compound, case, functional, remark, result
amorphous SiO2 with 4.1 OH per 100 Å² of surface, "reaction C11H19O2* + H2O → Hthd + OH* at a full inhibitor layer of 2,2,6,6-tetramethyl-3,5-heptanedione (enol) (bound by Hthd + OH* → C11H19O2* + H2O; 1.4 per nm²), 1.45 nm² supercell, gas pressure 10 Pa", transition-state theory on rev-vdW-DF2//r²SCAN+rVV10, r2SCAN+rVV10 missed its lab check on layers' densities and losses; one patch of a glass that a learned potential made; the reference surface relaxed to a lower form; the slab has a lower form, "Arrhenius activation energy referenced to the adsorbed state at 250 °C 1.06 eV; log10 k_fwd (k_fwd in s⁻¹, adsorbed reactant) at 250 °C 1.0; log10(k_−1/s⁻¹) for the reverse step at 250 °C 2.4; log10 of the reaction probability per impingement at T = 250 °C -11.6"
clean ruthenium (0001) surface, "reaction HfCp(NMe2)3 → C11H22HfN3* + H* (by C-H scission; HfCp(NMe2)3 = (cyclopentadienyl)tris(dimethylamido)hafnium) at a full inhibitor layer of N,N-dimethylaniline (bound by PhNMe2 → C8H10N* + ½ H2; 1.9 per nm²), 1.57 nm² supercell, gas pressure 10 Pa", transition-state theory on r²SCAN+rVV10, not checked against measurements; with estimated vibrations, "Arrhenius activation energy referenced to the adsorbed state at 250 °C 1.24 eV; log10 of the attempt frequency for reaction from the adsorbed state in s⁻¹ at 250 °C 8.4; log10 k_fwd (k_fwd in s⁻¹, adsorbed reactant) at 250 °C -3.6; log10 of the reaction probability per impingement at T = 250 °C -15.4"
H–Si(110) (every top-layer Si singly H-terminated), "reaction Si-H* + SiMe3(NMe2) → Si-SiMe3* + HNMe2 (SiMe3(NMe2) = (dimethylamino)trimethylsilane), 1.25 nm² supercell, gas pressure 10 Pa", transition-state theory on rev-vdW-DF2//r²SCAN+rVV10, this method missed its lab check on sticking probabilities; a higher saddle may lie on the way; the saddle covers only part of the step, "Arrhenius activation energy referenced to the adsorbed state at 250 °C 1.72 eV; log10 k_fwd (k_fwd in s⁻¹, adsorbed reactant) at 250 °C -6.5; log10(k_−1/s⁻¹) for the reverse step at 250 °C -1.3; log10 of the reaction probability per impingement at T = 250 °C -20.1"
bare W(110), "reaction [C2H3O2]* + HfCp2Cl2 → Cl* + [C2H3O2]Hf(C5H5)2Cl* (HfCp2Cl2 = dichlorobis(cyclopentadienyl)hafnium) at a full inhibitor layer of acetic acid (bound by AcOH → C2H3O2* + ½ H2; 7.4 per nm²), 1.48 nm² cell, gas at 10 Pa", transition-state theory on r²SCAN+rVV10, "not checked against measurements; from a constrained structure, not a true saddle; with estimated vibrations", "Arrhenius activation energy referenced to the adsorbed state at 250 °C 5.34 eV; log10 of the attempt frequency for reaction from the adsorbed state in s⁻¹ at 250 °C 12.0; log10 k_fwd (k_fwd in s⁻¹, adsorbed reactant) at 250 °C -39.4; log10 of the reaction probability per impingement at T = 250 °C -52.9"
amorphous Si3N4 with 4.3×10¹⁴ cm⁻² NH2 and 4.3×10¹⁴ cm⁻² NH, "reaction N-H* + Ru(tmm)(CO)3 → N-Ru(CO)3(tmm·H)* (Ru(tmm)(CO)3 = tricarbonyl(trimethylenemethane)ruthenium) at a full inhibitor layer of butylamine (bound by BuNH2 → C4H11N*; 1.7 per nm²), 1.16 nm² supercell, gas pressure 10 Pa", transition-state theory on r²SCAN+rVV10, not checked against measurements; a higher saddle may lie on the way; an unconfirmed saddle; its edge-sharing tetrahedra may be unusually reactive; one patch of a glass that a learned potential made; the slab has a lower form; with estimated vibrations, "Arrhenius activation energy referenced to the adsorbed state at 250 °C 1.25 eV; log10 of the attempt frequency for reaction from the adsorbed state in s⁻¹ at 250 °C 12.3; log10 k_fwd (k_fwd in s⁻¹, adsorbed reactant) at 250 °C 0.3; log10 of the forward turnover frequency in s⁻¹ at 250 °C, neglecting the reverse reaction -6.7"
amorphous Ta2O5 with 4.7 OH per 100 Å² of surface, "reaction [C6H6N]* + Ru(tmm)(CO)3 → [C6H6N]Ru(tmm)(CO)2* + CO (Ru(tmm)(CO)3 = tricarbonyl(trimethylenemethane)ruthenium) at a full inhibitor layer of aniline (bound by aniline + OH* → C6H6N* + H2O; 3.9 per nm²), 1.27 nm² supercell, gas pressure 10 Pa", transition-state theory on r²SCAN+rVV10, not checked against measurements; one patch of a glass that a learned potential made; the slab has a lower form; with estimated vibrations, "Arrhenius activation energy referenced to the adsorbed state at 250 °C 2.45 eV; log10 of the attempt frequency for reaction from the adsorbed state in s⁻¹ at 250 °C 12.8; log10 k_fwd (k_fwd in s⁻¹, adsorbed reactant) at 250 °C -10.8; log10(k_−1/s⁻¹) for the reverse step at 250 °C 12.7; log10 of the reaction probability per impingement at T = 250 °C -24.0"
amorphous HfO2 with 6.7 OH per nm², "reaction C5H13O3Si* + H2O → C5H14O3Si + OH* at a full inhibitor layer of trimethoxy(propyl)silane (bound by Si(nPr)(OMe)3 + H* → SiC5H13O2* + CH4O; 2.5 per nm²), 1.19 nm² cell, gas at 10 Pa", transition-state theory on r²SCAN+rVV10, this method missed its lab check on layers' densities and losses; one patch of a glass that a learned potential made, "Arrhenius activation energy referenced to the adsorbed state at 250 °C 0.78 eV; log10 of the attempt frequency for reaction from the adsorbed state in s⁻¹ at 250 °C 11.9; log10 k_fwd (k_fwd in s⁻¹, adsorbed reactant) at 250 °C 4.3; log10(k_−1/s⁻¹) for the reverse step at 250 °C 10.3; E_a,des of the gaseous product at 250 °C (Arrhenius) 0.91 eV; log₁₀ of the Arrhenius prefactor for desorption of the gaseous reaction product, in s⁻¹, at 250 °C 21.2"
amorphous Al2O3 with 7.2 OH per nm², "reaction Mo(CO)6 → Mo(CO)5* + CO at a full inhibitor layer of bis(dimethylamino)dimethylsilane (bound by SiMe2(NMe2)2 + H* → SiC4H12N* + C2H7N; 1.8 per nm²), less one molecule per cell,, 1.11 nm² cell, gas at 10 Pa", transition-state theory on rev-vdW-DF2//r²SCAN+rVV10, not checked against measurements; an unconfirmed saddle; one patch of a glass that a learned potential made; the slab has a lower form; with estimated vibrations, "Arrhenius activation energy referenced to the adsorbed state at 250 °C 1.11 eV; log10 k_fwd (k_fwd in s⁻¹, adsorbed reactant) at 250 °C 1.4; log10(k_−1/s⁻¹) for the reverse step at 250 °C 6.6; log10 of the reaction probability per impingement at T = 250 °C -10.0"
clean TiN(100), "reaction MoO2Cl2 → MoO2Cl* + Cl* at a full inhibitor layer of butanal (bound by butanal → C4H7O* + ½ H2; 5.6 per nm²), 1.78 nm² supercell, gas pressure 10 Pa", transition-state theory on r²SCAN+rVV10, "not checked against measurements; from a constrained structure, not a true saddle; the top may be a constrained point on the way into the layer; with estimated vibrations", "Arrhenius activation energy referenced to the adsorbed state at 400 °C 0.88 eV; log10 of the attempt frequency for reaction from the adsorbed state in s⁻¹ at 400 °C 12.2; log10 k_fwd (k_fwd in s⁻¹, adsorbed reactant) at 400 °C 5.6; log10(k_−1/s⁻¹) for the reverse step at 400 °C 4.1; log10 of the forward turnover frequency in s⁻¹ at 400 °C, neglecting the reverse reaction -3.3"
clean copper (111) surface, "reaction RuCp2 → C10H9Ru* + H* (by C-H scission; RuCp2 = bis(cyclopentadienyl)ruthenium) at a full inhibitor layer of butanethiol (bound by BuSH → C4H9S* + ½ H2; 6.1 per nm²), less one molecule per cell,, 1.48 nm² supercell, gas pressure 10 Pa", transition-state theory on r²SCAN+rVV10, not checked against measurements; with estimated vibrations, "Arrhenius activation energy referenced to the adsorbed state at 250 °C 2.10 eV; log10 of the attempt frequency for reaction from the adsorbed state in s⁻¹ at 250 °C 12.7; log10 k_fwd (k_fwd in s⁻¹, adsorbed reactant) at 250 °C -7.5; log10(k_−1/s⁻¹) for the reverse step at 250 °C 7.6; log10 of the reaction probability per impingement at T = 250 °C -20.1"